When Be2GeSiAs4 [C2] is calculated with r2SCAN+rVV10, the density is 4.53 g cm⁻³, the energy relative to the most stable decomposition products is 0 meV/atom and the E_coh is 3.88 eV per atom.

We ran r2SCAN meta-GGA on Y3Bi12IrO24 [R-3] and found that its density is 8.27 g cm⁻³ and its E_coh is 4.52 eV per atom.